When B-ditantalum pentoxide is calculated with r2SCAN meta-GGA, the ΔEf is -3.1 eV/atom. In the lab, Ta2O5 (phase not stated) shows a formation enthalpy of -2091.6 kJ/mol, or -3.0969 eV/atom (298 K). We ran r2SCAN meta-GGA on a random mixed crystal of Lu₀.₃₇₅Sc₀.₆₂₅VO₄ (I4₁/amd) and found that its ΔEf is -3.2 eV/atom.